With PBE+U, we obtain for Eu4OBr6 in P6_3mc, hexagonal an energy of formation of -2.6 eV per atom. With RPBE, we obtain for SrAuAs in P63/mmc (+3% biaxial strain in the (10-10) plane) a calculated band gap of 0.0 eV. With PBE, we obtain for ordered Nb0.25Ta0.75Co2 in P3m1, trigonal a density of states within about 0.4 eV of the Fermi level of 1.368 states/eV per atom. With r²SCAN, we obtain for PtRu3 in Imm2, orthorhombic (+1.5% biaxial strain in the (001) plane) a density of states within about 0.2 eV of the Fermi level of 1.101 states/eV per atom, a mean Fermi velocity of 3.897 10⁵ m/s, an energy relative to the unstrained cell of 11.73 meV/atom and a mean in-plane stress, positive in tension of 8.715 GPa.